Calculations on SmPO4 in P21/c with r2SCAN0 (remark: of the electrons alone, at long wavelengths) yield a refractive index (RI) of 1.75 and a Δn of 0.0567. Calculations on FeOCl in Pmmn with r2SCAN+D3 yield a formation energy per atom of -1.45 eV/atom. In the lab, it shows a formation enthalpy of -97.65 kcal/mol (298 K).